Computed values

- GeSi5C5Sn (P3m1), neutral H interstitial (H_i), 36-atom supercell: PBEsol (remark: doubtful: the cells may differ in a second way, such as a distortion that only some of them made, so their differences needn't come from the stated change) largest atomic shift in the host crystal 0.940 angstrom
- SnSi5C4Ge2 (P3m1), Ga substituting for Si (site 3 of 5), 5% Ga: LDA density of states N(E) averaged over approximately E_F ± 0.4 eV 0.117 states/eV per atom
- ordered Cd0.75Hg0.25Se (P-43m): WC elastic-constant Debye temperature T_D 157.1 K
- bcc iron: PBEsol density of states N(E) averaged over approximately E_F ± 0.2 eV 0.962 states/eV per atom, avg. Fermi velocity v_F 3.988 10⁵ m/s, spin polarization near E_F 46.99 %, maximum atom-resolved spin moment 2.231 μB [observed: ordered moment 2.18 μB (for Fe, spin moment, 3d plus 4s, neutron diffraction)]
- Rb3NbO8 (rubidium niobium oxide) (I-42m), N replacing O (N_O) (site 1 of 2), 1-in-16 replacement: vdW-DF2 computed maximum bandgap in the neighbourhood of the Fermi energy 1.589 eV, computed highest occupied to lowest unoccupied eigenvalue gap 1.589 eV
- KLiTe (potassium lithium telluride) (P4/nmm), -1% biaxial strain in the (001) plane: LAK computed maximum bandgap in the neighbourhood of the Fermi energy 3.192 eV, computed highest occupied to lowest unoccupied eigenvalue gap 3.192 eV
- CrVP2 (chromium vanadium phosphide) (Imm2), (010) surface plane, slab thickness = 6.3 Å: WC workfunction 4.81 eV
- RhIrO4 (rhodium iridium oxide) (Cmmm), (010) surface plane, slab thickness = 9.5 Å: PBEsol workfunction 6.19 eV
- AlGa3H12 (R-3m): PBEsol electron effective mass 0.31 mₑ
- TiW intermetallic (P2_1/m), (001) surface plane, slab thickness = 5.1 Å: PBE workfunction 2.75 eV
- ordered Ga0.75Al0.25P0.5As0.5 (Cm), (010) surface plane, slab thickness = 4.0 Å: HSE06@PBE CBM depth below vacuum 3.42 eV
- NbW2S4Se2 (Cm): LDA density of states N(E) averaged over approximately E_F ± 0.2 eV 0.336 states/eV per atom